Simulation summary

According to HSE06+D3(BJ), PtPd3Te4Se4 [Cm] (remark: doubtful: it includes the strain energy of another functional's geometry) has a formation energy referenced to the C2/m phases of PtPd3Te8 and PtPd3Se8 of -6.227 meV/atom.